Calculated properties

Q: What does hybrid DFT (HSE06) give for a Si dangling bond (backed by three C) with added Br near the interface of nitrided SiO2 on the polar faces of 4H-SiC (0.7 Å deep on the 4H-SiC side of interface 1, nitrided SiO2/Si-face 4H-SiC(0001)) (remark: one site in one model; its depth differs with its charge)?
A: The net spin magnetic moment in charge state 0 is 0.00 μB, the Br–Si bond length, the shortest bond of the Br atom, in charge state 0 is 2.201 Å and the IAO charge of the Br atom, charge state 0 is -0.17 e.